Simulation summary

crystal & symmetry & case & functional & remark & result \\
\hline
ZrCoCu2 (1 0 0) surface & I4/mmm & 7.2 Å slab & EAM (force field) & - & surface formation energy 2.20 J m-2 \\
Cd4HgZn2S7 & Cm & P substituting for S (site 3 of 7), substitution level 1/21 & r²SCAN & - & cell parameter a 13.46 Å; unit cell dimension b 4.038 Å; c 12.22 Å; average bond length at the dopant site (4 nearest neighbors) 2.412 Å; lattice volume change on a per-atom basis -0.038 % \\
Rh5Zn (1 0 1) surface & P4/mmm & 10.5 Å slab & HSE12s & - & calculated band gap 0.00 eV \\
ZnGePAs (0 1 0) surface & Cc & 7.8 Å slab & HSE06 & - & calculated direct gap Eg,dir 1.660 eV \\
BaCuSb (11-20) surface & P6_3/mmc & 4.5 Å slab & r²SCAN & - & ionization potential 3.39 eV \\
VCr & - & slab model of the (010) surface, around 10 Å thick, {110} surface in the parent cubic setting & r²SCAN & - & density of states within about 0.2 eV of the Fermi energy 0.923 states/eV per atom \\
YCo2Ga2 & I4/mmm & Ta substituting for Y, 1 in 5 & r²SCAN & - & density of states within about 0.4 eV of the Fermi energy 0.614 states/eV per atom \\
GaAl3N3As (11-20) surface & P3m1 & 4.9 Å slab & r2SCAN+D3(BJ)-ATM & - & surface formation energy 1.18 J m-2 \\
CoAgAl (1 0 0) surface & I4mm & 8.7 Å slab & EV93 & - & WF 3.63 eV \\
CaLa3Te4 & P63/mmc & neutral La-on-Ca antisite, 64-atom cell & HSE06 & - & density of states within about 0.4 eV of the Fermi energy 0.499 states/eV per atom \\
Cu3AsSe4 & I-42m & Bi substituting for As, 1 in 4 & optB86b-vdW & - & density of states within about 0.4 eV of the Fermi energy 0.453 states/eV per atom \\
CdHg2S3 & I-4m2 & neutral missing Cd atom, 30-atom supercell & MS-B86bl & doubtful: the moment doesn't fit the electron count, so bands are partly filled on this k-mesh & net μ_spin per cell 0.778 μB; largest local magnetic moment (spin contribution) 0.045 μB \\
palladium monotelluride (PdTe) & R-3m & As substituting for Te, substitution level 1/14 & r2SCAN+rVV10 & - & density of states within about 0.4 eV of the Fermi energy 0.481 states/eV per atom \\
ScTiCu4InGa & P4/mmm & - & r²SCAN & doubtful: it includes the strain energy of another functional's geometry & mixing enthalpy with respect to P4/mmm ScTiCu4In2 and P4/mmm ScTiCu4Ga2 28.66 meV/atom \\
Ge2Si5 (0 0 1) surface & C2/m & slab thickness 17.6 Å, H-passivated & HISS & - & calculated band gap 1.62 eV \\
Fr2MoOCl5 & I4mm & - & r²SCAN & - & reciprocal of the direction-averaged inverse hole effective mass 3.290 mₑ; largest local magnetic moment (spin contribution) 0.481 μB \\